Calculated properties

Crystal & Space group & System & Method & Defect formation enthalpy ΔH$_f$ [eV] \\
\hline
K$_2$NaCl$_3$ & P$\bar{3}$m1, No. 164 & neutral H interstitial defect, 24-atom supercell, referenced to the pure elements & PET-OMat-S (machine-learned potential) & 2.32 \\